| Crystal | System | Theory | Remark | Segregation energy E$_{seg}$ referenced to the lowest-energy site in bulk CoSi$_{2}$ (negative = favorable) [eV] |
|---|---|---|---|---|
| asymmetric 61.9° (1 -5 5)/(-7 -1 1) Σ17 CSL boundary in CoSi$_{2}$ (CaF2 structure) decorated with C interstitials | site ranked 35 of 107 from the most stable by a learned potential, 0.99 solute atoms per nm² | PBEsol | not checked against measurements; it moved off that site as it relaxed; may depend on the cell's size | 0.09 |